LDA run on trigonal Al2NP(11-20) (space group P3m1), thickness t = 5.2 Å finished: γ_surf = 0.91 J/m2
PBE run on rhombohedral HfSiC2(11-20) (space group R3m), thickness t = 8.2 Å (remark: doubtful: it includes the strain energy of another functional's geometry) finished: γ_surf = 1.48 J/m2
PBEsol run on monoclinic Cu3In2AlO6(100) (space group C2/m), thickness t = 10.1 Å finished: γ_surf = 1.24 J/m2
PBEsol run on rhombohedral Cd5S3Se2(11-20) (space group R3m), thickness t = 8.4 Å finished: γ_surf = 0.37 J/m2